[PBE0@PBE] K2SeBr6 (space group Fm-3m, #225), -1% biaxial strain in the (001) plane: calculated minimum direct energy gap = 3.622 eV